First-principles data

[PBE+D3(BJ)] In3TeSeS (Cm): lattice parameter along the a axis = 17.09 Å, lattice parameter b = 4.087 Å, c lattice constant = 12.77 Å, density = 5.284 g/cm3, average nearest-neighbor distance ⟨d_NN⟩ = 2.636 Å, β angle of the conventional unit cell = 124.8 degrees
[MACE-MPA-0 (machine-learned potential)] NbTa2N3 (No. 174): E_f = -1.01 eV atom⁻¹
[vdW-DF2] chalcopyrite GaCuSe2 (No. 122), (110) surface plane, 7.9 Å film (remark: doubtful: it includes the strain energy of another functional's geometry): E_surf = 0.38 J/m2
[GGA-PBE] Nb3TaC3 (No. 160), under +1.5% of biaxial strain in the (0001) plane (on the ordered crystal's own axes): lattice parameter along the a axis = 3.187 Å, c lattice constant = 30.45 Å
[r²SCAN] AlIn2AsSb2 (No. 156), Sn-on-Al substitution (SnAl), 1 in 4: lattice parameter along the a axis = 4.487 Å, c lattice constant = 10.90 Å, mean dopant–neighbour distance over the 4 closest atoms = 2.845 Å, ΔV/V (per-atom volumes) = 2.318 %
[GGA-PBE] L12 Ni3Pd, (111) surface plane, 8.4 Å film: average nearest-neighbor distance ⟨d_NN⟩ = 2.525 Å, distance between the top and bottom atomic planes of the slab = 6.440 Å, minimum atomic pair distance r_min = 2.509 Å
[GGA-PBEsol] PbHfO3 (Pnma), (001) surface, 5.8 Å film: average nearest-neighbor distance ⟨d_NN⟩ = 2.048 Å, distance between the top and bottom atomic planes of the slab = 4.560 Å, minimum atomic pair distance r_min = 1.930 Å
[PET-OMat-S (machine-learned potential)] GeSi2O6 (No. 5), neutral Ge monovacancy (VGe), 36-atom cell, from the pure elements: defect formation energy = 12.44 eV
[GGA-PBE] TaNiAl2 (I-4m2) (remark: doubtful: it includes the strain energy of another functional's geometry): E_f = -0.20 eV atom⁻¹
[r2SCAN+D3(BJ)] WSeTe (P63mc): lattice parameter along the a axis = 3.414 Å, c lattice constant = 13.57 Å
[SCAN] zinc-blende CdS (No. 216), (110) surface plane, 12.4 Å film: calculated bandgap = 1.86 eV; vs experiment: bulk CdS (sphalerite, F-43m): band gap = 2.42 eV (298 K)
[PET-MAD-S 1.6+D3(BJ) (machine-learned potential)] Ga2Cs2Cl3F3 (No. 160): mean atomic volume = 23.5 A^3/atom
[SevenNet-0 (machine-learned potential)] Na2TaSbO6 (P21/c): mean atomic volume = 11.9 A^3/atom
[HSE03] PbCl2-type ThS2, (001) surface plane, 12.8 Å film: CBM depth below vacuum = 3.31 eV
[WC] Ag2F (No. 164), B-on-F substitution (BF), 1 in 9: DOS within ~0.4 eV of E_F = 0.176 states/eV per atom
[PW91] ilmenite-type TiZnO3 (No. 148), (0001) surface plane, 4.6 Å film: CBM depth below vacuum = 3.31 eV
[PBE+rVV10L] ZnMnS2, thin (110)-oriented layer, about 7 Å thick ({100} on the underlying cubic axes): total magnetic moment per atom = 1.13 μB/atom
[GGA-PBE] Al2CdPt (No. 164), (10-10) surface plane, 3.6 Å film (remark: doubtful: it includes the strain energy of another functional's geometry): E_surf = 0.99 J/m2
[GGA-PBE] In5AlN6 (No. 157), (10-10) surface plane, 15.8 Å film: calculated bandgap = 0.48 eV
[rev-vdW-DF2] ZnCdAsPS6 (No. 1): directionally averaged hole effective mass (harmonic mean) = 0.882 m0
[SevenNet-l3i5 (machine-learned potential)] In2CoTi5N2 (No. 139) (remark: not the ground state): mean atomic volume = 14.2 A^3/atom
[DFT-LDA] B1 HfC: DOS within ~0.2 eV of E_F = 0.146 states/eV per atom
[GGA-PBEsol] Cs2Rb2PCl (No. 166), S-on-Cl substitution (SCl), 1 in 4 (remark: doubtful): total magnetization of the cell = 0.001 μB, maximum spin magnetic moment on a single atom = 0.000 μB
[DFT-LDA] Zn2Ru3FeGe2 (No. 107) (remark: doubtful: it includes the strain energy of another functional's geometry): Ru2ZnGe–Fe2ZnGe mixing energy (P4/mmm endmembers as reference) = 14.32 meV atom⁻¹
[GGA-PBE] SnSi2Ge3 (P3m1), (11-20) surface, 8.1 Å film, hydrogen-capped (remark: doubtful: it includes the strain energy of another functional's geometry): surface formation energy with respect to the bulk and H2 molecules = 0.203 J/m2
[rev-vdW-DF2] ScGe2SbS5 (No. 156), 2D sheet, 1 layer: electron band mass = 1.19 m0
[GGA-PBE] LiF (No. 139), neutral Li monovacancy (VLi), under +0.5% of biaxial strain in the (001) plane, 32-atom cell, F-rich: defect formation energy = 0.69 eV
[PW91] NiAl (P213), (001) surface, 4.6 Å film: E_surf = 1.71 J/m2
[DFT-LDA] As (No. 64), 2D sheet, 5 layers: work function Φ = 4.53 eV; vs experiment: As (amorphous): work function = 4.66 eV (300 K, photoelectric emission)
[GGA-PBEsol] SnZrTiS6, 2D sheet: E_f = -1.08 eV atom⁻¹
[GGA-PBEsol] MoNb (No. 65), (100) surface plane, 4.8 Å film: calculated bandgap = 0.00 eV
[GGA-PBE] Zn3CdO4 (No. 160): lattice parameter along the a axis = 3.334 Å, c lattice constant = 33.34 Å